formula & symmetry & system & method & remark & E_form [eV] \\
\hline
HfSi2N4 & Pm, #6 & neutral V_N defect (site 8 of 8), 28-atom cell, from the pure elements & PET-OMat-S (machine-learned potential) & - & 4.43 \\
Fe2PtNi & Cmmm, #65 & neutral V_Fe defect, 32-atom cell, from the pure elements & r²SCAN & - & 1.74 \\
ordered Si0.875Ge0.125 & P-43m, #215 & neutral V_Si defect (next to 4 Si), 32-atom cell, Ge-rich & rSCAN & doubtful: it includes the strain energy of another functional's geometry & 4.01 \\
zinc blende Si0.5Sn0.5 & - & neutral V_Sn defect, 32-atom cell, Si-rich & PW91 & doubtful: it includes the strain energy of another functional's geometry & 3.08 \\
Sr3Zn4Sb4 & C2/m, #12 & neutral V_Sr defect (17-fold site), 33-atom cell, from the pure elements & PBEsol & - & 1.95 \\
TaNb5AsP5 & Cm, #8 & neutral P_i defect, 36-atom cell, from the pure elements & PBE & doubtful: it includes the strain energy of another functional's geometry & 3.25 \\
SnSi2O6 & C2 & neutral Sn vacancy, 36-atom cell, from the pure elements & PBEsol & - & 12.19 \\
CdZnTe2 & P-4m2 & neutral Cd vacancy, 32-atom cell, from the pure elements & PBEsol & doubtful & 2.09 \\